First-principles data

Calculations on amorphous Ru24W36C40 (melt-quenched) with DFT-PBEsol (remark: some light atoms bonded to each other; not fully relaxed; a learned potential made the glass) yield a minimum Ru–Ru interatomic distance of 2.51 Å, a shortest Ru–W distance of 2.46 Å, a shortest Ru–C distance of 1.89 Å, a minimum W–W interatomic distance of 2.61 Å, a shortest W–C distance of 1.98 Å and a minimum C–C interatomic distance of 1.40 Å.
Calculations on Ru randomly substituted for Rh in Rh (Fm-3m) (5.8 for every 100 atomic sites of the perfect crystal) with DFT-PBEsol yield a shortest Ru–Ru distance of 2.61 Å, a shortest Ru–Rh distance of 2.63 Å and a shortest Rh–Rh distance of 2.63 Å.